Simulation summary

compound & symmetry & functional & remark & highest-frequency Γ mode without LO–TO splitting [cm^-1] \\
\hline
Ta-W-Ru compound Ta$_{2}$W$_{4}$Ru & R-3m & PBEsol & without LO-TO splitting & 192 \\